DFT results

compound	case	method	remark	result
α-cristobalite SiO₂(101) surface with 4.9 single silanol groups/nm²	reaction O-SiH(NMe2)2* + glycol → O-SiH(NMe2)(OCH2CH2OH)* + HNMe2 (co-reactant's ligand exchange; following O-H* + SiH(NMe2)3 → O-SiH(NMe2)2* + HNMe2; the grafted Si is bonded to one O of the surface), 1.63 nm² supercell	rev-vdW-DF2//r2SCAN+rVV10	r2SCAN+rVV10 missed its lab check on barriers	activation energy Ea measured from the adsorbed state 0.80 eV; ΔE‡ relative to separated reactants -0.21 eV; ΔE‡_rev (adsorbed products → TS) 1.08 eV
H-terminated Ge(001)-(2×1)	reaction GeCl2(g) + H* → GeHCl2* (insertion in a surface bond) at a surface Ge atom, 2.56 nm² surface cell	RPBE//r2SCAN+rVV10	not checked against measurements	Ea from the adsorbed state 1.00 eV; apparent activation energy (TS relative to the separated reactants) 1.21 eV; Ea,rev 1.52 eV; overall kinetic barrier (largest cumulative energy climb between any state and a later one) 1.21 eV